Calculated properties

Ti2SnN, (11-20) film, about 8 Å thick (on the ordered crystal's own axes), with Ge for the outermost Sn by vdW-DF-cx → electron work function 3.26 eV
monoclinic Na6CdGe2 (space group C2/m), neutral Ge-site vacancy, 36-atom cell, chemical potentials of the pure elements by AM05 (remark: doubtful: it includes the strain energy of another functional's geometry) → formation energy E_f 1.11 eV
Bi2SeO6 (space group Ccce), (110) surface, 5.3 Å film by r2SCAN+D3(BJ)-ATM → ionisation energy 6.55 eV
orthorhombic Ca2Ir4ZnGe3 (space group C222), Ga on the Ge site (5-fold site), 1 out of 9 by r²SCAN → density of states within about 0.4 eV of the Fermi energy 0.340 states/eV per atom
triclinic Ca4Ni4OF23 (space group P1) by ωB97X → computed width of the largest electronic gap close to E_F 8.264 eV, computed electronic gap between occupied and empty levels 8.264 eV, largest on-site spin moment 0.949 μB
tetragonal LaTa2Ir2 (space group I4/mmm) by HSEsol → stiffness matrix element C33 223.6 GPa, stiffness matrix element C44 54.64 GPa, ν_VRH 0.338
tetragonal ScGeSe (space group P4/nmm), (100) surface, thickness t = 7.3 Å by PET-OMat-S (machine-learned potential) → surface energy γ 0.78 J m⁻²
orthorhombic Rb2LiAsO4 (space group Cmc21), N on the O site (site 3 of 3), 1 out of 24 by r2SCAN+rVV10 (remark: doubtful: the cell isn't fully relaxed) → net magnetic moment of the simulation cell (spin only) 1 μB, largest on-site spin moment 0.632 μB